[optB88-vdW//rev-vdW-DF2] the reaction Ru(C6H6)(tmm)* → Ru(tmm)* + C6H6* on Ru(0001) precovered with 10.1 H per nm², 1.59 nm² cell, tmm: trimethylenemethane (remark: the same calculation in rev-vdW-DF2 missed its lab check on clean surfaces' barriers; the search may have missed a lower arrangement of the layer; DFT didn't follow the whole path): forward barrier Ea,fwd, referenced to the adsorbed reactant = 0.98 eV